r2SCAN+rVV10 gives the reaction Ru(CO)3(dmbd·H)* + H2 → Ru(CO)2(dmbd·H)(H2)* + CO on TiN(111), with a full layer of O in the places of the next N, and H on one O in three, carrying the product of O-H* + Ru(dmbd)(CO)3 → O-Ru(CO)3(dmbd·H)* (0.93 nm² cell) (remark: not checked against measurements; a structure isn't fully relaxed) an E(adsorbed products) − E(separated reactants) of 0.37 eV and an E_des of the gaseous product of 0.34 eV.

r2SCAN+rVV10 gives the reaction F* + MoOCl4 → Cl* + MoOFCl3 on fluorine-functionalized amorphous HfO2 at a coverage of 6.7 F/nm² (surface cell area 1.19 nm²) (remark: this method missed its lab check on barriers; one patch of a glass that a learned potential made; the slab has a lower form) a transition-state energy relative to the adsorbed state of 1.21 eV and a ΔETS (vs. separated reactants) of -0.46 eV.

transition-state theory on optB88-vdW//r2SCAN+rVV10 predicts that the reaction O-H* + Ru(EtCp)(NC4H4) → O-Ru(EtCp)* + pyrrole (Ru(EtCp)(NC4H4) = (ethylcyclopentadienyl)(pyrrolyl)ruthenium) at a full inhibitor layer of (dimethylamino)trimethylsilane (bound by SiMe3(NMe2) + H* → SiC3H9* + C2H7N; 2.8 per nm²) on a-SiO2 with an OH site density of 4.1 sites/nm² (A = 1.45 nm², P = 10 Pa) (remark: not checked against measurements; one patch of a glass that a learned potential made; the slab has a lower form; with estimated vibrations) has a log10 of the net rate per site in s⁻¹ at 150 °C, ignoring competing reactions of -7.4, a log10 of the net rate per site in s⁻¹ at 250 °C, ignoring competing reactions of -5.3 and a log10 of the net rate per site in s⁻¹ at 350 °C, ignoring competing reactions of -3.9.

optB88-vdW//r2SCAN+rVV10 predicts that HfCl4 adsorbed on a full inhibitor layer of butanethiol (bound by BuSH → C4H9S* + ½ H2; 5.3 per nm²), less one molecule per cell, on W(110)-(2×1)-O (0.5 ML, threefold hollow sites) (surface cell area 1.70 nm²) (remark: not checked against measurements; the adsorbed precursor has a lower state, perhaps behind a barrier; the reference layer relaxed to a lower form) has an adsorption energy for molecular (undissociated) adsorption, negative if favorable of -0.66 eV.

r2SCAN+rVV10 predicts that the reaction C8H17S* + H2 → OctSH + H* at a full inhibitor layer of 1-octanethiol (bound by OctSH → C8H17S* + ½ H2; 5.7 per nm²) on bare Ru(0001) (1.57 nm² cell) (remark: this method missed its lab check on layers' densities and losses; a lower path may exist) has a ΔETS (vs. separated reactants) of 0.79 eV and a highest energy barrier from a minimum lying on the path itself of 1.43 eV.

transition-state theory on rev-vdW-DF2//r2SCAN+rVV10 predicts that the reaction [C6H6N]* + Ru(EtCp)2 → EtCp* + [C6H6N]Ru(EtCp) (Ru(EtCp)2 = bis(ethylcyclopentadienyl)ruthenium) at a full inhibitor layer of aniline (bound by aniline → C6H6N* + ½ H2; 5.4 per nm²), less one molecule per cell, on bare Cu(111) surface (A = 1.48 nm², P = 10 Pa) (remark: not checked against measurements; a higher saddle may lie on the way; a surface atom is drawn up, over an unknown barrier; an inhibitor lifts off the surface, over an unknown barrier; from a constrained structure, not a true saddle; the products lie above the transition state; with estimated vibrations) has a log10 of the net rate per site in s⁻¹ at 150 °C, ignoring competing reactions of -40.0, a log10 of the net rate per site in s⁻¹ at 250 °C, ignoring competing reactions of -31.8 and a log10 of the net rate per site in s⁻¹ at 350 °C, ignoring competing reactions of -26.3.